First-principles data

According to LAK on r2SCAN geometries, GaAs (F-43m) with S on 6.25% of the As sites (1.4×10²¹ cm⁻³) (periodic array of neutral dopants, at the undoped r2SCAN lattice, no spin-orbit coupling) (remark: not checked against measurements) has an rms electron–impurity matrix element times supercell volume at momentum transfer 1.11 Å⁻¹, 0.41 eV from the band edge of 52 eV Å³.